DFT results

Within HSE06, Co2Pd3Pt3 (space group Fmmm) (remark: not the ground state) is found to have a density of states within about 0.4 eV of the Fermi level of 0.567 states/eV per atom, a spin polarisation near the Fermi level of -15.05 % and a largest spin moment on one atom of 2.670 μB.

Co5Al7 (space group Amm2) (+3% [100]/[010] shear strain) was studied in HSE06 (remark: doubtful: the cells may be in different spin or electronic states, so their differences needn't come from the stated change), where its density of states within about 0.4 eV of the Fermi level equals 0.282 states/eV per atom, its spin polarisation near the Fermi level equals -19.17 % and its largest spin moment on one atom equals 1.567 μB.

CaTaO2 (space group C2/m) was studied in LDA, where its density of states within about 0.4 eV of the Fermi level equals 0.279 states/eV per atom.

Within HSE06, C14 Laves phase TiCr2 (under biaxial strain of -2.25% in the (10-10) plane) is found to have a density of states within about 0.4 eV of the Fermi level of 0.433 states/eV per atom, an energy relative to the unstrained cell of 15.59 meV/atom and a mean in-plane stress, positive in tension of -8.831 GPa.

Within PBEsol, NiCu4 (space group P42/m) (4 GPa) is found to have a density of states within about 0.4 eV of the Fermi level of 0.486 states/eV per atom.

Within OFR2, Ba3V2O6 (space group I4/mmm) is found to have a density of states within about 0.4 eV of the Fermi level of 0.448 states/eV per atom, a spin polarisation near the Fermi level of 75.59 % and a largest spin moment on one atom of 1.522 μB.

Within r²SCAN, Ni4Au2CuAgPb8 (space group C2/m) (1 GPa) is found to have a density of states within about 0.4 eV of the Fermi level of 0.532 states/eV per atom.

Within r²SCAN, MnAl6 (space group Cmcm) (+3.6% [001]/[100] shear strain) is found to have a density of states within about 0.4 eV of the Fermi level of 0.317 states/eV per atom, an energy relative to the unstrained cell of 3.919 meV/atom and a shear stress of 2.316 GPa.

Pd3Te8 (space group R-3) was studied in SCAN, where its density of states within about 0.4 eV of the Fermi level equals 0.510 states/eV per atom.

Within HSE06, HfZrW2C2N2 (space group C2/m) (keeping the HfZrTi2C2N2 lattice) is found to have a density of states within about 0.4 eV of the Fermi level of 0.313 states/eV per atom.

Cu9In2Ge (space group P4/mmm) (+1% biaxial strain in the (110) plane) was studied in HISS+SOC, where its density of states within about 0.4 eV of the Fermi level equals 0.246 states/eV per atom, its energy relative to the unstrained cell equals 1.889 meV/atom and its mean in-plane stress, positive in tension equals 2.057 GPa.

Within PBEsol, Zr2TiPt4Si4 (space group Immm) (+2.4% strain along [010], no Poisson relaxation) is found to have a density of states within about 0.4 eV of the Fermi level of 0.419 states/eV per atom, an energy relative to the unstrained cell of 8.527 meV/atom and a uniaxial stress, positive in tension of 7.059 GPa.